{"formula": "ordered Sr₀.₅Ca₀.₅Br", "sg": "R-3m", "xc": "vdW-DF3-opt2", "atomic volume [Å³/atom]": 38.1}
{"formula": "CoMn", "sg": "Pm-3m", "xc": "PBEsol", "atomic volume [Å³/atom]": 11.1}
{"formula": "MgCd₂SeSTe", "sg": "Cm", "case": "+3% biaxial strain parallel to (001), zero out-of-plane strain", "xc": "RS-DDH", "calculated smallest valence-to-conduction band gap at the same k-point [eV]": 2.016}
{"formula": "beta-HgI₂", "case": "at a pressure of 0.5 GPa", "xc": "rVV10", "lowest optical phonon frequency at Γ (imaginary shown as negative) [cm-1]": 13.08}
{"formula": "Ag₂ZnF₄", "sg": "I-4", "xc": "HSE06", "incompressibility [GPa]": 24}
{"formula": "TiZrSnS₆", "sg": "Cm", "case": "(001) biaxial strain, ε = +1.6%", "xc": "r²SCAN+D3(BJ)", "ΔE vs. the undeformed cell [meV atom⁻¹]": 3.116, "average in-plane stress (tensile positive) [GPa]": 1.372}
{"formula": "LaPtGe₃", "sg": "I4mm", "xc": "r²SCAN-L", "DOS near E_F (about ±0.2 eV) [states/eV per atom]": 0.269}
{"formula": "Y2NiZnSi2", "sg": "Pmm2", "xc": "PBEsol+DMFT", "largest long-lived d-shell local moment in the paramagnetic state [μB]": 0.050, "maximum short-time (τ = 0) d-shell moment [μB]": 0.991, "quasiparticle mass renormalisation": 1.069}